SrCdAsBr (space group Pmm2, No. 25) / DFT-PBE / V/N: 32.8 Å^3/atom
Zn2NCl (space group P-4m2, No. 115) / DFT-PBEsol (remark: doubtful: the gap is so narrow that the bands may be inverted) / conduction-band effective mass: 0.12 m_e
NbTiSi4 (space group C2/m, No. 12) / PET-OMat-S (machine-learned potential) / V/N: 14.8 Å^3/atom
Li2TaNbO6 (space group R-3), -2.4% uniaxial strain along [0001] / HSE06@PBE / computed bandgap energy: 4.81 eV